Simulation summary

Formula	Space group	Case	Functional	Result
Bi₃SbSe₂Te₄	Cm, #8	-	PBE+D3(BJ)	cell length a 7.421 Å; unit cell dimension b 4.283 Å; c 19.80 Å
TaNbW₂S₈	Pmm2, #25	antimony-on-tungsten substitution (Sb_W) (site 2 of 2), 1 in 4	PBE+D3(BJ)	cell length a 3.305 Å; unit cell dimension b 11.97 Å; c 5.691 Å; average bond length at the dopant site (6 nearest neighbors) 2.592 Å; change in cell volume per atom 3.957 %
W₂SSeTe₂	P3m1, #156	arsenic-on-tellurium substitution (As_Te) (site 2 of 2), 1 in 8	r²SCAN+rVV10	cell length a 3.360 Å; c 13.57 Å; average bond length at the dopant site (3 nearest neighbors) 2.548 Å; change in cell volume per atom -1.155 %
Pt₂Si₃	P6₃/mmc, #194	zinc-on-platinum substitution (Zn_Pt), 1 in 12	PBE	cell length a 3.950 Å; c 12.09 Å; average bond length at the dopant site (8 nearest neighbors) 2.594 Å; change in cell volume per atom 0.413 %
VPtSe₂Te₂	Pm, #6	-	PBE+D3(BJ)	cell length a 5.789 Å; unit cell dimension b 3.736 Å; c 6.090 Å
MnFe₂Pt	Pmm2, #25	-	PBE	cell length a 3.100 Å; unit cell dimension b 4.158 Å; c 8.335 Å
B₂Te₅	I4/m, #87	-	PBE	cell length a 7.989 Å; c 6.162 Å
bcc In	-	substitutional mercury (Hg_In), 1 in 32	PBE	cell length a 3.813 Å; average bond length at the dopant site (8 nearest neighbors) 3.249 Å; change in cell volume per atom -0.360 %
Hf₅C₄N	R3̄m, #166	-	r2SCAN	cell length a 3.265 Å; c 39.90 Å
YSc₃InN₅	Cm, #8	-	PBEsol	cell length a 10.78 Å; unit cell dimension b 3.256 Å; c 7.929 Å
GeSb₂Te₄	-	bismuth-on-antimony substitution (Bi_Sb) (site 1 of 2) in a sheet, 1 in 8	r2SCAN	cell length a 4.254 Å; thickness between the outermost atoms 11.18 Å; average bond length at the dopant site (6 nearest neighbors) 3.133 Å; relative variation of the area per atom 0.451 %
Zr₂Ta₃C₅	C2/m, #12	lead-on-tantalum substitution (Pb_Ta) (site 1 of 2), 16.7% Pb	PBEsol	cell length a 10.71 Å; unit cell dimension b 3.256 Å; c 7.948 Å; average bond length at the dopant site (6 nearest neighbors) 2.398 Å; change in cell volume per atom 4.088 %